First-principles data

With r²SCAN, we obtain for HoCr2Ge2C (P4/mmm, no. 123) a formation energy of -0.38 eV per atom. With r²SCAN, we obtain for half-Heusler LiInSn a formation energy of -0.30 eV per atom.